Simulation summary

hexagonal HfPtZn4 (P6/mmm) was studied in HSE06, where its density of states within about 0.2 eV of the Fermi level equals 0.209 states/eV per atom.
rhombohedral TiSi3C4 (R3m) was studied in PBEsol, where its lowest optical phonon at the zone centre (negative if imaginary) equals 107.7 cm⁻¹, its mean electronic relative permittivity equals 10.32, its mean lattice thermal conductivity at 300 K equals 125.1 W/(m K), its lattice thermal conductivity across the c axis at 300 K equals 167.4 W/(m K), its mean lattice thermal conductivity at 300 K with a single isotope of each element equals 142.1 W/(m K) and its long-wavelength refractive index (mean over directions) equals 3.212.
trigonal Zr3C2N (P-3m1) was studied in LDA (remark: doubtful: it includes the strain energy of another functional's geometry), where its energy of formation equals -1.4 eV per atom.
Within SCAN, orthorhombic NiSi (Pmmn) ([001]–[010] shear strain: +3.38%) is found to have a computed band gap of 0.0 eV. In the lab, unstrained NiSi (Pnma) shows a band gap of 0 eV (metallic, no gap).
Within PBEsol, KAgZrF6 (P312) (at 5 GPa) is found to have a volume of 16 Å³ per atom.
Within PBEsol, orthorhombic MoB2 (Pmmn) is found to have a longitudinal speed of sound in a polycrystal of 9.239 km/s, a transverse speed of sound in a polycrystal of 5.626 km/s and an elastic Debye temperature of 877.5 K. Measurements on MoB2 (phase not stated) find a Debye temperature of 534 K (calorimetric, low temperature, acoustic modes only convention, low-temperature heat capacity).
tetragonal TiRu4Al3 (P4/mmm) was studied in HISS, where its density of states within about 0.2 eV of the Fermi level equals 0.480 states/eV per atom.
IrCu3 (P-6m2) was studied in PBEsol, where its bulk modulus equals 213 GPa.
Within PBEsol, TiPt5P (P4/mmm) (remark: without LO-TO splitting) is found to have a top optical phonon of 355 cm⁻¹.
rhombohedral Mg2PtZn3 (R-3m) was studied in PET-OMat-S (machine-learned potential), where its energy of formation equals -0.4 eV per atom.
Within PBEsol, tetragonal CaCu2SiS4 (I-42m) is found to have an elastic constant C13 of 64.51 GPa, an elastic constant C33 of 60.83 GPa, an elastic constant C44 of 24.69 GPa, a Poisson's ratio (Hill average) of 0.392, a longitudinal speed of sound in a polycrystal of 5.089 km/s and a transverse speed of sound in a polycrystal of 2.144 km/s.
trigonal YScZn2Ga2 (P-3m1) was studied in PBEsol, where its computed band gap equals 0.0 eV.